Computed values

crystal  system  functional  E_kin,⊥(NH2) at t = 6.83 fs [eV]  E_kin,⊥(NH2) at t = 14.23 fs [eV]  E_kin,⊥(NH2) at t = 22.91 fs [eV]  E_kin,⊥(NH2) at t = 33.41 fs [eV]  E_kin,⊥(NH2) at t = 45.41 fs [eV]  E_kin,⊥(NH2) at t = 60.41 fs [eV]
AlN(0001) with NH2 on three in four of the top Al atoms and NH3 on the rest  recoil ejection of NH2 from the surface, NH2 with 1 N-Al bond to the surface given 5.31 eV of translational energy straight out along the normal, its N starting 0.57 Å under the highest atom, single run in a 1.00 nm² cell at 0 K  r²SCAN molecular dynamics  4.31  3.17  2.29  1.61  1.19  0.92